We ran r²SCAN on Nb4Ru5In (P4/mmm) and found that its density of states at the Fermi energy is 0.95 per eV per atom.
We ran r2SCAN+rVV10 on K2Ag2TeSe4 (C2/m) and found that its density of states at the Fermi energy is 0.099 per eV per atom.
We ran r²SCAN on tetragonal Ti2V2Al (I4/mmm, no. 139) and found that its density of states at the Fermi energy is 0.83 per eV per atom.
We ran r²SCAN on cubic HfNiPdSn (F-43m, no. 216) and found that its density of states at the Fermi energy is 0.43 per eV per atom.
When Ti2GeN (P63/mmc) is calculated with r²SCAN, the density of states at the Fermi energy is 0.50 per eV per atom.
When BaPt6Ga4 (P-6m2) is calculated with r²SCAN, the density of states at the Fermi energy is 0.47 per eV per atom.
We ran r²SCAN on cubic MnRhZnGa (F-43m, no. 216) and found that its density of states at the Fermi energy is 0.36 per eV per atom.
When trigonal Fe2Ge (P-3m1, no. 164) is calculated with r²SCAN, the density of states at the Fermi energy is 0.60 per eV per atom.
When tetragonal Sc4NbRu5 (P4/mmm, no. 123) is calculated with r²SCAN, the density of states at the Fermi energy is 0.50 per eV per atom.
When trigonal TiTeSe (P3m1, no. 156) is calculated with r2SCAN+rVV10, the density of states at the Fermi energy is 0.34 per eV per atom.
When Ba(O2)3 (Pbca) is calculated with r²SCAN, the density of states at the Fermi energy is 0.099 per eV per atom.
When orthorhombic Y3Mg2Pt3In (Amm2, no. 38) is calculated with r²SCAN, the density of states at the Fermi energy is 0.67 per eV per atom.
When monoclinic BaPtAuSb2 (P2_1/m, no. 11) is calculated with r2SCAN+rVV10, the density of states at the Fermi energy is 0.48 per eV per atom.
We ran r²SCAN on RhAuZn (P63/mmc) and found that its density of states at the Fermi energy is 0.16 per eV per atom.
When orthorhombic LaRuSn2 (Cmcm, no. 63) is calculated with r²SCAN, the density of states at the Fermi energy is 0.75 per eV per atom.
We ran r²SCAN on monoclinic Hf2GaGe (P2_1/m, no. 11) and found that its density of states at the Fermi energy is 0.35 per eV per atom.
We ran r2SCAN+U+rVV10 on monoclinic Tl3Co2Cl8 (C2/m, no. 12) and found that its density of states at the Fermi energy is 0.37 per eV per atom.
We ran r²SCAN on tetragonal CaPd4Ag8 (I4/mmm, no. 139) and found that its density of states at the Fermi energy is 0.27 per eV per atom.
When hexagonal Ti5Ru (P6_3/mmc, no. 194) is calculated with r²SCAN, the density of states at the Fermi energy is 1.02 per eV per atom.
When rhombohedral LaMg6Ag (R-3m, no. 166) is calculated with r²SCAN, the density of states at the Fermi energy is 0.48 per eV per atom.
We ran r²SCAN on cubic SrLaAuZn (F-43m, no. 216) and found that its density of states at the Fermi energy is 0.67 per eV per atom.
When tetragonal Y3V2N6 (I4/mmm, no. 139) is calculated with r²SCAN, the density of states at the Fermi energy is 0.21 per eV per atom.
We ran r2SCAN+U on cubic SrCo3Pd4O12 (Im-3, no. 204) and found that its density of states at the Fermi energy is 0.35 per eV per atom.
When Rh3IrAl4 (Pmmm) is calculated with r²SCAN, the density of states at the Fermi energy is 0.24 per eV per atom.